DFT results

ωB97M-V//r²SCAN+rVV10 run on β-ZrF4(-111) slab, reaction Zr* + 4 F* + HCOOH(g) → Zr vacancy + ZrF3(HCOO)(g) + HF(g) at a top Zr atom (originally bonded to 6 F), 1.80 nm² surface cell (remark: r2SCAN+rVV10 missed its lab check on which materials etch) finished: overall reaction energy, normalized per atom removed = 2.95 eV
ωB97M-V//r²SCAN+rVV10 run on solid ZnO (space group P63mc), etch reaction ZnO(s) + 2 Hacac(g) → Zn(acac)2(g) + H2O(g) (remark: only r2SCAN+rVV10 has a lab check's verdict) finished: overall reaction energy, normalized per atom removed = 0.22 eV
r²SCAN+rVV10 run on clean In2O3(111) surface of the bixbyite phase, reaction In* + 3 HCl(g) + THF(g) → In vacancy holding 3 H + InCl3(THF)(g) at a top In atom (originally bonded to 5 O), 1.78 nm² surface cell (remark: not checked against measurements; the last uptake includes an O atom's return to its site) finished: overall reaction energy, normalized per atom removed = -2.50 eV
rev-vdW-DF2//r²SCAN+rVV10 run on 6-coordinate surface site on α-AlF3(01-12), reaction Al* + 3 F* + 2 Hdmae(g) → Al vacancy + AlF(dmae)2(g) + 2 HF(g) (dmae = 2-dimethylaminoethoxide) at a top Al atom (originally bonded to 6 F), 1.92 nm² surface cell (remark: r2SCAN+rVV10 missed its lab check on which materials etch) finished: overall reaction energy, normalized per atom removed = 3.94 eV
RPBE//r²SCAN+rVV10 run on ScF3(100) at its fivefold site, reaction Sc* + 3 F* + 2 HCl(g) → Sc vacancy + ScFCl2(g) + 2 HF(g) at a top Sc atom (originally bonded to 5 F), 1.62 nm² surface cell (remark: r2SCAN+rVV10 missed its lab check on which materials etch; the vacancy's form may be peculiar to r2SCAN+rVV10) finished: overall reaction energy, normalized per atom removed = 4.95 eV
ωB97M-V//r²SCAN+rVV10 run on solid Al2O3 (space group R-3c), etch reaction 1/2 Al2O3(s) + 3 Hhfac(g) → Al(hfac)3(g) + 1.5 H2O(g) (remark: only r2SCAN+rVV10 has a lab check's verdict) finished: overall reaction energy, normalized per atom removed = -0.62 eV
rev-vdW-DF2//r²SCAN+rVV10 run on β-ZrF4(100) slab, reaction Zr* + 4 F* + 2 SiBr4(g) → Zr vacancy + ZrF2Br2(g) + 2 SiFBr3(g) at a top Zr atom (originally bonded to 6 F), 1.54 nm² surface cell (remark: r2SCAN+rVV10 missed its lab check on which materials etch) finished: overall reaction energy, normalized per atom removed = 2.06 eV
RPBE//r²SCAN+rVV10 run on amorphous-phase HfO2, θ(F) = 6.7 nm⁻², reaction Hf* + 4 F* + 4 Hacac(g) → Hf vacancy + Hf(acac)4(g) + 4 HF(g) at a top Hf atom (originally bonded to 5 F and 1 O), 1.19 nm² surface cell (remark: r2SCAN+rVV10 missed its lab check on which materials etch; one patch of a glass that a learned potential made; the surface is metastable, as it has a lower form) finished: overall reaction energy, normalized per atom removed = 3.41 eV
rev-vdW-DF2//r²SCAN+rVV10 run on (010)-oriented YF3 surface, reaction Y* + 3 F* + 2 Hacac(g) → Y vacancy + YF(acac)2(g) + 2 HF(g) at a top Y atom (originally bonded to 8 F), 1.66 nm² surface cell (remark: r2SCAN+rVV10 missed its lab check on which materials etch) finished: overall reaction energy, normalized per atom removed = 4.55 eV
HSE06-D3(BJ)//r²SCAN+rVV10 run on fluorinated anatase TiO2(101), with 10.3 F per nm², reaction Ti* + 4 F* + 2 Hacac(g) → Ti vacancy + TiF2(acac)2(g) + 2 HF(g) at a top Ti atom (originally bonded to 4 O and 2 F), 1.16 nm² cell (remark: r2SCAN+rVV10 missed its lab check on which materials etch) finished: overall reaction energy, normalized per atom removed = 3.59 eV
r²SCAN+rVV10 run on δ-ZnCl2(100), reaction Zn* + 2 Cl* + 2 PMe3(g) → Zn vacancy + ZnCl2(PMe3)2(g) at a top Zn atom (originally bonded to 4 Cl), 1.82 nm² cell (remark: not checked against measurements) finished: overall reaction energy, normalized per atom removed = 0.32 eV
RPBE//r²SCAN+rVV10 run on fluorinated β-Ga2O3 (010) surface with an F coverage of 11.6 nm⁻², reaction Ga* + 3 F* + 2 Si(CH3)3(OCH3)(g) → Ga vacancy + GaF(OCH3)2(g) + 2 SiF(CH3)3(g) at a top Ga atom (originally bonded to 3 F and 2 O), 1.37 nm² surface cell (remark: r2SCAN+rVV10 missed its lab check on which materials etch; the surface is metastable, as it has a lower form) finished: overall reaction energy, normalized per atom removed = 1.55 eV